Simulation summary

model 2 of the SiO2/Si(001) interface, Si atom (bonded to 2 O at 1.58 to 1.59 Å, 1 H at 1.67 Å and 1 Si at 2.34 Å; bonded to the added H; 1.1 Å into the Si from the interface) at a regular Si-Si bond with added H (charge +1; 1.9 Å into the Si from the interface) in a stack | HSE06 ΔSCF (remark: atoms' shifts narrowly missed their lab check; one small model of the interface; the frozen core made Si's shifts 12% too large in test molecules) | Si 2p BE shift (zero at the mean line inside defect-free Si): 2.96 eV